Within r2SCAN meta-GGA, PuOsB4 (Pbam) is found to have a density of states at the Fermi level with spin-orbit coupling of 0.37 per eV per atom. Within r2SCAN meta-GGA, the manganese palladium antimonide Mn2Pd3Sb (#164) is found to have a density of states at the Fermi level with spin-orbit coupling of 0.37 per eV per atom. Within r2SCAN meta-GGA, intermetallic Nb2WMn (#123) is found to have a density of states at the Fermi level with spin-orbit coupling of 0.58 per eV per atom and a cohesive energy with SOC of 5.84 eV atom⁻¹. Within r2SCAN meta-GGA, intermetallic Ba2IrPtZn6 (#225) is found to have a density of states at the Fermi level with spin-orbit coupling of 0.23 per eV per atom.